First-principles data

YCd4 (space group P21/m), on the lattice of YGa4 | HSE06 | calculated band gap E<sub>g</sub> 0.00 eV
Sc<sub>5</sub>Tl<sub>3</sub> (space group P4/mmm) | PBEsol | calculated band gap E<sub>g</sub> 0.00 eV
MgAg<sub>5</sub>Zn<sub>2</sub> (space group I4/mmm) | LDA (VWN) | calculated band gap E<sub>g</sub> 0.00 eV
LaGdNi<sub>4</sub>Ga<sub>2</sub> (space group P-6m2) | PBEsol+SOC | calculated band gap E<sub>g</sub> 0.00 eV
MnSn<sub>2</sub>O<sub>2</sub>Cl<sub>2</sub> (space group C2/m), spins parallel | rev-vdW-DF2 | calculated band gap E<sub>g</sub> 0.82 eV
SrMn<sub>2</sub>F<sub>6</sub> (space group P-31m) | DD-r2SCANH | calculated band gap E<sub>g</sub> 7.86 eV
Ta<sub>2</sub>WMoSe<sub>8</sub> (space group P-6m2) | r2SCAN+rVV10 | calculated band gap E<sub>g</sub> 0.00 eV
cubic silicon nitride, +1.5% biaxial strain in the (111) plane | DD-RSH-CAM | calculated band gap E<sub>g</sub> 5.06 eV; vs experiment: unstrained Si3N4 (γ, spinel, Fd-3m): band gap = 5.05 eV (direct)